First-principles data

When nickel(II) metavanadate (C2/c) is calculated with r2SCAN+U+rVV10, the modulus of rigidity is 37 GPa and the modulus of elasticity is 90 GPa.
When CaY6Mn5O18 (P1) is calculated with r2SCAN+U, the modulus of rigidity is 69 GPa and the modulus of elasticity is 183 GPa.
When AgAlSn2S4 (P21/c) is calculated with r2SCAN+rVV10, the modulus of rigidity is 19 GPa and the modulus of elasticity is 48 GPa.
When CeY3N4 (Pm-3m) is calculated with r2SCAN meta-GGA, the modulus of rigidity is 112 GPa and the modulus of elasticity is 271 GPa.
When cherepanovite (rhodium monoarsenide) is calculated with r2SCAN+rVV10, the modulus of rigidity is 71 GPa and the modulus of elasticity is 189 GPa.
When YIn7O12 (R3) is calculated with r2SCAN meta-GGA, the modulus of rigidity is 66 GPa and the modulus of elasticity is 175 GPa.
We ran r2SCAN meta-GGA on cobalt monoaluminide (Imma) and found that its modulus of rigidity is 87 GPa and its modulus of elasticity is 220 GPa. In the lab, CoAl (B2, Pm-3m) shows a Young's modulus of 294 GPa.
We ran r2SCAN meta-GGA on Hf3Si3SbAs2 (C2/m) and found that its modulus of rigidity is 92 GPa and its modulus of elasticity is 221 GPa.
When BaSr4Be2TiN6 (P4/nmm) is calculated with DFT (PBEsol), the modulus of rigidity is 29 GPa and the modulus of elasticity is 78 GPa.
We ran r2SCAN meta-GGA on Tm8Ru3Pt21 (Fm-3m) and found that its modulus of rigidity is 87 GPa and its modulus of elasticity is 228 GPa.
When aluminium arsenide (P42/mnm) is calculated with r2SCAN+rVV10, the modulus of rigidity is 24 GPa and the modulus of elasticity is 64 GPa. Experimentally, AlAs (F-43m) has a shear modulus of 42.4 GPa and a Young's modulus of 116 GPa.
We ran r2SCAN meta-GGA on barium platinate (C2/m) and found that its modulus of rigidity is 31 GPa and its modulus of elasticity is 83 GPa.
We ran r2SCAN meta-GGA on Hf3TaC4 (Cmmm) and found that its modulus of rigidity is 216 GPa and its modulus of elasticity is 511 GPa.
We ran r2SCAN+rVV10 on K9Hg5TlTe5 (P42/m) and found that its modulus of rigidity is 11 GPa and its modulus of elasticity is 27 GPa.
We ran r2SCAN meta-GGA on MnSc2Mo2O12 (Pbcn) and found that its modulus of rigidity is 24 GPa and its modulus of elasticity is 55 GPa.
We ran r2SCAN meta-GGA on Ba4Zr3TeO12 (Im-3m) and found that its modulus of rigidity is 88 GPa and its modulus of elasticity is 222 GPa.
When BaCa2O3 (P-3m1) is calculated with r2SCAN meta-GGA, the modulus of rigidity is 58 GPa and the modulus of elasticity is 146 GPa.
When Ba5Fe5In2(SO4)12 (P-1) is calculated with r2SCAN+U, the modulus of rigidity is 26 GPa and the modulus of elasticity is 63 GPa.
When LiSbTe2 (R-3m) is calculated with r2SCAN+rVV10, the modulus of rigidity is 22 GPa and the modulus of elasticity is 55 GPa.
We ran r2SCAN meta-GGA on silver gallate (P-4m2) and found that its modulus of rigidity is 29 GPa and its modulus of elasticity is 81 GPa.
We ran r2SCAN meta-GGA on zinc selenite (Pbca) and found that its modulus of rigidity is 27 GPa and its modulus of elasticity is 69 GPa.
When CuSi2N3 (Cmc21) is calculated with r2SCAN meta-GGA, the modulus of rigidity is 103 GPa and the modulus of elasticity is 248 GPa.
When Bi2Zr6O15 (P-1) is calculated with DFT (PBEsol), the modulus of rigidity is 61 GPa and the modulus of elasticity is 155 GPa.
We ran r2SCAN meta-GGA on RbAc6P5Te2 (R-3m) and found that its modulus of rigidity is 31 GPa and its modulus of elasticity is 78 GPa.